{"formula": "Ba₄InO", "sg": "Cmcm", "xc": "r2SCAN+rVV10", "layer net moment [μB per formula unit]": 1.01, "layer thickness between outermost nuclei [Å]": 7.66, "layer spacing in the crystal [Å]": 10.11, "shortest contact between layers [Å]": 3.89}
{"formula": "BaSm₂PtO₅", "sg": "P4/mbm", "case": "samarium vacancy", "xc": "r2SCAN with HSE06 band edges", "remark": "further charges may be stable", "unpaired electrons outside 4f shells (charge -2)": 1, "unpaired electrons outside 4f shells (charge -3)": 0.00}
{"formula": "Sc₄P₃S", "sg": "Cmmm", "case": "(110) facet, terminated by a half-occupied layer of PS over 2 Sc", "xc": "DFT-r2SCAN", "outer atoms move out from slab middle (S) [Å]": -0.10, "outer atoms move out from slab middle (P) [Å]": -0.06}
{"formula": "HgSe0.738Te0.262", "sg": "P3221", "case": "random alloy", "xc": "r2SCAN+rVV10", "energy of formation [eV/atom]": -0.22}
{"formula": "C₈H₁₂Br₂O₄", "sg": "P2₁/c", "case": "fluorine incorporated on the oxygen sublattice, Wyck. 4e, frac. coords [0.45, 0.14, 0.26]", "xc": "r2SCAN+rVV10 with HSE06 band edges", "unpaired electrons (charge +1)": 0.00, "unpaired electrons (charge 0)": 1, "unpaired electrons (charge -1)": 0.00}
{"formula": "LiNb₃O₈", "sg": "Cmcm", "case": "lithium self-interstitial", "xc": "r2SCAN with HSE06 band edges", "remark": "further charges may be stable", "unpaired electrons (charge +1)": 0.00, "unpaired electrons (charge 0)": 1}
{"formula": "Y₃O₄Br", "sg": "Cmcm", "case": "oxygen self-interstitial, growth conditions most conducive to defect formation", "xc": "r2SCAN with HSE06 band edges", "remark": "further charges may be stable", "formation energy with Fermi level in mid gap [eV]": 2.16}
{"formula": "Bi2Mg4O9", "sg": "P-3c1", "case": "Li on Mg's site, site 4d at 1/3 2/3 0.31", "xc": "r2SCAN with HSE06 band edges", "zero phonon line (electron capture at charge 0) [eV]": 1.76, "relaxation energy (electron capture at charge 0) [eV]": 0.86, "mean phonon energy (electron capture at charge 0) [meV]": 52, "lower bound on the Huang Rhys factor (electron capture at charge 0)": 16.5, "classical barrier to nonradiative capture (electron capture at charge 0) [eV]": 0.24, "emission peak if radiative (electron capture at charge 0) [eV]": 0.90}